Crystal & Space group & Functional & Remark & Result \\
\hline
elpasolite Cs$_{2}$NaYBr$_{6}$ & - & DD-r2SCANH with spin-orbit coupling & - & calculated band gap 7.0 eV \\
AgZn2AlTe4 & I-42m & DFT-HSE06 & - & calculated least direct gap 2.01 eV \\
SrAuSi3 & I4mm & DFT-r2SCAN & - & density of Si p states at the Fermi level 0.156 per eV per atom of any kind \\
Cs$_{4}$AgCl$_{5}$ & C2, monoclinic & r2SCAN+rVV10 & - & net magnetic moment 0.0 μB per atom \\
LuCuS$_{2}$ & P2$_{1}$/c, monoclinic & DFT-PBE & - & formation energy -1.3 eV per atom \\
SbO$_{2}$F & Cmc2$_{1}$, orthorhombic & r2SCAN+rVV10 & - & volume 12 Å³ per atom \\
RuBe3 & Pm-3m & DFT-r2SCAN & - & shear modulus 49 GPa; Young's modulus 135 GPa \\
Mg$_{3}$SiO$_{4}$F$_{2}$ & Pnma, orthorhombic & DD-r2SCANH & - & calculated band gap 9.9 eV \\
CsMnReCl$_{7}$ & P3m1, trigonal & r2SCAN+U & the magnetic order is undecided & net magnetic moment 0.0 μB per atom \\
Cs$_{2}$(OH)Cl & P2$_{1}$/m, monoclinic & r2SCAN+rVV10 & - & volume 27 Å³ per atom \\
β-ZrNBr & - & diffusion Monte Carlo on cohesion (with LDA's fixed nodes, against r2SCAN+rVV10) & - & correction by diffusion Monte Carlo to the cohesive energy -0.04 eV per atom \\
CsKAs$_{2}$O$_{6}$ & P2$_{1}$, monoclinic & PET-MAD, harmonic (on a structure that the potential relaxed and DFT didn't) & - & lowest optical phonon at Γ (negative if imaginary) by a learned potential 26 cm⁻¹; highest phonon at Γ without the LO shift by a learned potential 974 cm⁻¹; lowest phonon among the waves that double the cell (negative if imaginary) by a learned potential 18 cm⁻¹; most imaginary phonon (negative, or 0 if there is none) by a learned potential 0 cm⁻¹; top of the phonon spectrum by a learned potential 979 cm⁻¹; mean phonon frequency by a learned potential 337 cm⁻¹ \\
La$_{2}$CdTe$_{4}$ & I$\bar{4}$2d, tetragonal & r2SCAN+rVV10 & - & formation energy -1.4 eV per atom \\
Ir2VAl & Fm-3m & DFT-PBE & - & formation energy -0.6 eV per atom \\
CsPt & P63/mmc & r2SCAN+rVV10 & - & net magnetic moment 0.0 μB per atom \\
PI$_{4}$Cl$_{3}$ & P2$_{1}$/m, monoclinic & DFT-HSE06 & - & calculated least direct gap 2.36 eV \\